First-principles data

cubic MgHfPtZn (F-43m), +1.5% equibiaxial strain in (001) | PBEsol | lowest optical phonon frequency at Γ (imaginary shown as negative): 93.99 1/cm
GaAl4As5 (R3m) | GAM | ΔEf: 0.06 eV atom⁻¹
orthorhombic VCrPt4 (Pmmm), uniaxial strain ε = +3% along [010] | PBEsol | lowest optical phonon frequency at Γ (imaginary shown as negative): 67.96 1/cm
orthorhombic Zr2Ti3VO2 (Imm2) | PET-MAD-S 1.6 (machine-learned potential) (remark: without LO-TO splitting) | highest optical phonon frequency at Γ: 523 1/cm